zirconium trialuminide (I4/mmm, tetragonal), ZrAl3 prototype, tI16 by r2SCAN (remark: not checked against measurements) → bulk Sharvin conductance per unit area in the [110] direction at room temperature 0.430 ×10¹⁵ S/m²
Al3Hf (I4/mmm, tetragonal), D0_22 structure by r2SCAN (remark: not checked against measurements) → bulk Sharvin conductance per unit area in the [010] direction at room temperature 0.521 ×10¹⁵ S/m²